Calculated properties

- Mo2C [Pbcn], manganese atom occupying a molybdenum lattice site (Mn_Mo): optB86b-vdW on r²SCAN geometries Mn site moment, m(Mn) 2.36 μB